Calculations on a neutral Ti-on-Ni antisite in Ti3Ni4Si4 (C2/m) (33-atom cell, from the pure elements) with PET-OMat-S (machine-learned potential) yield a formation energy of 1.7 eV.

With r²SCAN+rVV10, we obtain for a neutral V_P center (site 1 of 3) in In5GaP3As3 (Pm) (24-atom cell, from the pure elements) a formation energy of 2.6 eV.

Calculations on a neutral V_La center (14-fold site) in La5Ag2Zn (I4/mcm) (32-atom cell, from the pure elements) with r²SCAN+SOC (remark: doubtful: it includes the strain energy of another functional's geometry) yield a formation energy of 1.3 eV.

With HSE06, we obtain for a neutral Ga_La center in MgLaPd2Ga (I-4m2) (25-atom cell, from the pure elements) (remark: doubtful: it includes the strain energy of another functional's geometry) a formation energy of 1.8 eV.

With r2SCAN, we obtain for a neutral v_Se center (site 1 of 3) in a sheet of V2Se3 (30-atom cell, V-rich) a formation energy of 1.9 eV.

With rMS-RPBEl, we obtain for a neutral C_i center in ordered Sc7Hf0.5Ti0.5 (Amm2) (32-atom cell, from the pure elements) (remark: doubtful: it includes the strain energy of another functional's geometry) a formation energy of -1.2 eV.

With r²SCAN+rVV10, we obtain for a neutral O interstitial in Ca2MnWO6 (P21/c) (40-atom cell, from the pure elements) (remark: not the ground state; doubtful: it includes the strain energy of another functional's geometry) a formation energy of 0.1 eV.

Calculations on a neutral V_Al center (2-fold site) in RhAl5 (I4/mcm) (48-atom cell, Al-rich) with r²SCAN+SOC yield a formation energy of 1.8 eV.

With MACE-MPA-0 (machine-learned potential), we obtain for a neutral B vacancy in MnCo3B2 (Fmm2) (36-atom cell, from the pure elements) a formation energy of 1.5 eV.

With r2SCAN, we obtain for a neutral V_N center (site 1 of 3) in Ta4WC2N3 (P3m1) (40-atom cell, from the pure elements) a formation energy of 4.4 eV.

With r2SCAN, we obtain for a neutral V_Ga center in GaNbO4 (I4_1md) (36-atom cell, from the pure elements) a formation energy of 9.3 eV.

Calculations on a neutral Ne_i center in In2STe2 (Fdd2) (30-atom cell, from the pure elements) with r2SCAN yield a formation energy of 0.0 eV.